- SnTiS2Se2 (P2/m): PBE+D3(BJ) ρ_calc 4.904 g/cm^3, mean nearest-neighbour distance 2.508 Å, a-axis length 5.781 Å, b-axis lattice constant 3.559 Å, cell parameter along the c axis 6.397 Å, ∠(a, c) of the conventional cell 91.23 °